tetragonal NiCu₅Pt₂ (No. 139) | WC (remark: doubtful: it includes the strain energy of another functional's geometry) | ΔH_mix relative to PtNi₃ (Pm3̄m) and PtCu₃ (Pm3̄m): 23.03 meV/atom